Simulation summary

compound; symmetry; method; remark; enthalpy of mixing ΔH_mix from the P3m1 end members InAlP2 and GaAlP2 [meV atom⁻¹]
InGa2Al3P6; P31m; TPSS; doubtful: it includes the strain energy of another functional's geometry; -5.590